compound  symmetry  functional  mean atomic volume [Å³/atom]
Mn4FeGa3  P-31m  r²SCAN  14.2